DFT results

1. CdZn5Se2Te4 in P3m1, trigonal: HSE06 ΔEf -0.65 eV/atom
2. ZrTiN2 in P3m1, trigonal: PET-OMat-S (machine-learned potential) ΔEf -1.75 eV/atom
3. MgLu2O4 in Cmce, orthorhombic: SevenNet-l3i5 (machine-learned potential) ΔEf -3.20 eV/atom
4. Mg4HgTe5 in R-3m, rhombohedral: r2SCAN ΔEf -0.76 eV/atom
5. Lu4CTe3 in Cmmm, orthorhombic: SevenNet-0 (machine-learned potential) ΔEf -1.10 eV/atom
6. HfIrSn in P-62m, hexagonal: mBEEF ΔEf -0.78 eV/atom
7. Rh3Zn2As in P-3m1, trigonal: PBEsol ΔEf -0.42 eV/atom
8. TiNiPt2AlGa in Pmm2, orthorhombic, ordered, space group Pmm2, 0% unlike pairs: MACE-MPA-0 (machine-learned potential) ΔEf -0.68 eV/atom
9. SrPd3Au2 in P6/mmm, hexagonal: r2SCAN ΔEf -0.52 eV/atom
10. C2H4P4 in Cc, monoclinic: PET-OMAD-S (machine-learned potential) (remark: doubtful: it includes the strain energy of another functional's geometry) ΔEf 0.14 eV/atom
11. MgGa in C2/m, monoclinic: HSE06 (remark: doubtful: it includes the strain energy of another functional's geometry) ΔEf -0.11 eV/atom; vs expt.: MgGa (I41/a): formation enthalpy -26 kJ/mol, or -0.13474 eV/atom (referred to solid Mg and solid Ga)
12. Ba3IrO5 in Immm: vdW-DF-C09 (remark: doubtful: it includes the strain energy of another functional's geometry) ΔEf -2.51 eV/atom
13. PbFBr in Cmcm, orthorhombic, input structure: Cmcm, No. 63: PET-MAD-S 1.6 (machine-learned potential) (remark: doubtful: it includes the strain energy of another functional's geometry) ΔEf -1.88 eV/atom
14. Ni3GeS2 in P63/mmc, hexagonal: rev-vdW-DF2 ΔEf -0.25 eV/atom
15. Cd2HgSe2Te in P3m1: HSE06 (remark: doubtful: it includes the strain energy of another functional's geometry) ΔEf -0.57 eV/atom
16. BaSr2Sc4O9 in R-3m: WC (remark: doubtful: it includes the strain energy of another functional's geometry) ΔEf -3.55 eV/atom
17. ScIrRuB2 in I-4m2, tetragonal: HSE06 ΔEf -0.71 eV/atom
18. PdSiS2Se in C2/m, monoclinic: r²SCAN+rVV10 ΔEf -0.61 eV/atom
19. Mn5SeTe4 in I-4m2, tetragonal, FM spin arrangement: mBEEF (remark: doubtful: it includes the strain energy of another functional's geometry) ΔEf -0.54 eV/atom
20. Ni2In3Bi in Fmm2: PET-OMat-S (machine-learned potential) ΔEf -0.06 eV/atom
21. C4H12AgN2O6 in C2/c: HSE06+D3(BJ) ΔEf -0.59 eV/atom
22. Cr3Mn4 in I4/mmm, tetragonal: r2SCAN (remark: doubtful: a missing or small moment may come from starting with too little spin, or none) ΔEf 0.42 eV/atom
23. SrLa2RuO6 in R-3, rhombohedral: PBEsol ΔEf -2.63 eV/atom
24. RuPd4Zn5 in P4/mmm, tetragonal: PBEsol ΔEf -0.42 eV/atom